At the rev-vdW-DF2 level, CHC* on N-precovered Ir(111), 5.8 N nm⁻² (surface cell area 1.03 nm²) (remark: the layer rearranges into a higher form than its reference, and a lower one may exist) shows a net charge of the adsorbed species by Bader analysis of -0.34 e, a work function change upon adsorption, ΔΦ of -0.38 eV and a highest unscaled harmonic adsorbate frequency ω_max of 3160 cm-1.